Calculated properties

Formula  Space group  Functional  Remark  Top optical phonon [cm-1]
WMo2Cr  F-43m  PBEsol  without LO-TO splitting  260
Ti2PdN  R-3m  PBEsol  without LO-TO splitting  613
monoclinic SnGeS$_2$Se$_2$  No. 11  rVV10  without LO-TO splitting  320
Ir6Zn5Ge  Cmmm  PBEsol  without LO-TO splitting  254
rhombohedral MgAu$_4$Zn$_2$Al  No. 166  PET-OMat-S (machine-learned potential)  without LO-TO splitting  253
monoclinic Mn$_2$TiS$_4$  No. 12  r²SCAN  doubtful; without LO-TO splitting  347
tetragonal Ti$_2$VGe$_2$  No. 127  SevenNet-0 (machine-learned potential)  without LO-TO splitting  269
trigonal In$_2$GaPSb$_2$  No. 156  MACE-MPA-0 (machine-learned potential)  without LO-TO splitting  289